V_O near the interfaces of an Al2O3/SiO2 bilayer on Si(001), 2.6 Å into amorphous SiO2 from interface 4, the lower (001) face of Si against SiO2, site bonded to 2 Si / r²SCAN (remark: one site in one model; the defect moves or rebonds away from this site; the same calculation in HSE06 missed its lab check) / U_eff = E(q+1) + E(q−1) − 2E(q) at q = +1: -0.91 eV
oxygen interstitial near the interface between orthorhombic Hf0.5Zr0.5O2(100) and amorphous SiO2, 0.8 Å inward from interface 2 in amorphous SiO2, bonded to 1 O + 1 Si at q = +2 and to 1 Hf + 2 Si at q = -2 / TASK (remark: one site in one model; the same calculation in HSE06 missed its lab check) / U_eff = E(q+1) + E(q−1) − 2E(q) at q = 0: 1.61 eV